DFT results

BN, two-dimensional crystal | HSE06 | electron affinity (EA) 0.94 eV
trigonal Cu2InAlO4(10-10) slab in P-3m1, 13.3 Å film | r²SCAN | electron affinity (EA) 4.19 eV
rhombohedral SbScSeTe2 in R3m, two-dimensional crystal, 1 layer | PBE+D3(BJ) (remark: doubtful) | electron affinity (EA) 3.40 eV
GaSe, neutral Se vacancy in a sheet, 36-atom cell | r²SCAN | electron affinity (EA) 4.59 eV
antifluorite Li2Se(1 1 0) slab in Fm-3m, 17.0 Å film | MS2 | electron affinity (EA) 1.83 eV
alpha-GeTe in R3m, (11-20) surface, 10.4 Å film | HSE06@PBE | electron affinity (EA) 4.00 eV [measured: GeTe (R3m): electron affinity = 4.2 eV (2e+20 carriers per cm³, from Al-Al2O3-GeTe junction, tunnelling)]
orthorhombic Al5P3As2(1 0 0) slab in Imm2, 7.9 Å film | HSEsol | electron affinity (EA) 4.17 eV
alpha-quartz SiO2 in P3121, (0001) surface, 5.5 Å film | BLYP | electron affinity (EA) 4.83 eV [measured: SiO2 (amorphous): electron affinity = 0.9 eV (298 K)]
4H-SnS2 in P63mc, sheet, 2 layers | PBE+D3 | electron affinity (EA) 5.30 eV [measured: SnS2 (P-3m1): electron affinity = 4.16 eV (single crystal, 300 K, slight surface contamination, possible band bending, XPS and IPES)]
monoclinic BiSb5Te9 in Cm, two-dimensional crystal, 1 layer | r2SCAN+D3(BJ) | electron affinity (EA) 4.21 eV
α-TeI, two-dimensional crystal, 1 layer | PBE+D3(BJ) | electron affinity (EA) 4.56 eV
Cs2GeCl6, thin film exposing the (111) face, about 11 Å thick | PBE | electron affinity (EA) 4.23 eV